Calculated properties

Q: What does DFT (PBE) give for MoSi₃C₄ [P3m1] (remark: without LO-TO splitting)?
A: The highest Γ-point phonon frequency is 818 cm⁻¹.

Task: estimate the DFT (PBE) result for TiSiO₄ [Cmmm] (remark: without LO-TO splitting).
Answer: highest Γ-point phonon frequency 827 cm⁻¹

Q: What does DFT (PBEsol) give for AuBiTe4 [P2/m] (remark: without LO-TO splitting)?
A: The highest Γ-point phonon frequency is 162 cm⁻¹.

Q: What does PET-MAD-S 1.6+D3(BJ) (machine-learned potential) give for BiSb₃S₃Te₃ [Cm] (remark: without LO-TO splitting)?
A: The highest Γ-point phonon frequency is 313 cm⁻¹.

Q: What does MACE-MPA-0+D3(BJ) (machine-learned potential) give for In₅P₂AsSb₂ [R3m] (remark: without LO-TO splitting)?
A: The highest Γ-point phonon frequency is 321 cm⁻¹.

Q: What does PET-OMat-S (machine-learned potential) give for PdPtSi₂ [Pmc2₁] (remark: without LO-TO splitting)?
A: The highest Γ-point phonon frequency is 389 cm⁻¹.

Q: What does DFT (PBEsol) give for CdGeN2 [P3m1] (remark: without LO-TO splitting)?
A: The highest Γ-point phonon frequency is 833 cm⁻¹.

Task: estimate the DFT (PBEsol) result for In₂AlGa₃N₆ [P31m] (remark: without LO-TO splitting).
Answer: highest Γ-point phonon frequency 725 cm⁻¹